Crystal; System; Theory; Remark; Ga 2p BE shift vs. mean Ga BE of the defect-free film [eV]
melt-quenched amorphous InGaZnO4 (quench rate 3 K/ps); "Ga atom (with a share of the trapped electrons; neighbours O at 1.87, 1.87 and 1.98 Å; nearest metal In at 2.60 Å; 1.51 Å from the defect) at an O vacancy holding one H (charge -1; as H on metal; the missing O was bonded to 2 In and 1 Ga; nearest metals Ga at 1.5 Å, In at 1.8 Å, In at 2.3 Å, Zn at 3.1 Å and Zn at 3.2 Å)"; LAK ΔSCF on r2SCAN geometries; "not checked against measurements; a learned potential made the glass; it may ionize in a larger cell; metals trap two of the electrons, and in HSE06 such forms are almost never as stable as charge +1; without the cell's charged background, about 0.2 eV higher per unit of positive charge"; -0.59